DFT results

According to DFT-HSE06, tetragonal Ga2ScMg (space group P4/mmm) has a K_0 of 72 GPa.

According to DFT-HSE06, tetragonal AgY2Mg (space group P4/mmm) has a formation enthalpy of -0.24 eV atom⁻¹.

At the DFT-HSE06 level, monoclinic CsO2Cl (space group C2/c) shows a theoretical E_gap of 4.60 eV.

According to PET-OMAD-S (machine-learned potential), tetragonal Cu2AgAsTe4 (space group I-42m) has a C44 of 19.71 GPa, a polycrystalline Poisson's ratio ν (Hill average) of 0.370, a longitudinal sound speed in the polycrystalline material of 3.442 km/s, a v_t (polycrystal) of 1.564 km/s and an elastic-constant Debye temperature T_D of 173.9 K.